According to HSE06, trigonal Ga2 N1 Ti6 [P-3m1] has a density of states N(E) averaged over approximately EF ± 0.2 eV of 0.691 states/eV per atom.